Computed values

When tetragonal Au2MgSb (No. 123) is calculated with DFT-r2SCAN, the enthalpy of formation is -0.2 eV atom⁻¹.